Computed values

Pd<sub>2</sub>AgCu<sub>3</sub> (No. 139), I4/mmm configuration, 67% heteroatomic pairs
functional: PBEsol
longitudinal sound velocity v<sub>l</sub> (polycrystalline): 4.641 km s⁻¹
polycrystalline transverse sound velocity: 2.060 km s⁻¹
Debye temperature from elastic wave velocities: 292.2 K

Hf<sub>6</sub>CoSe<sub>2</sub> (No. 189)
functional: r2SCAN+rVV10
enthalpy of formation: -0.67 eV atom⁻¹

InSnSe (No. 166)
functional: LDA
calculated VBM–CBM gap: 0.00 eV

ZrNi<sub>2</sub>Ge (No. 194)
functional: SevenNet-0 (machine-learned potential)
remark: without LO-TO splitting
highest Γ-point phonon frequency: 203 cm^-1